According to harmonic phonons in HSE06 (as a correction to r2SCAN's), CuSrTeF [P4/nmm] (element: Te) has an rms vibrational amplitude of tellurium along a single axis at 0 K with the HSE06 hybrid functional of 0.0404 Å and an rms vibrational amplitude of tellurium along a single axis at 298 K with the HSE06 hybrid functional of 0.111 Å. According to harmonic phonons in HSE06 (as a correction to r2SCAN's), titanium rhenium technetium telluride (TiReTcTe) [P4/nmm] (element: Te) has an rms vibrational amplitude of tellurium along a single axis at 0 K with the HSE06 hybrid functional of 0.0295 Å and an rms vibrational amplitude of tellurium along a single axis at 298 K with the HSE06 hybrid functional of 0.054 Å.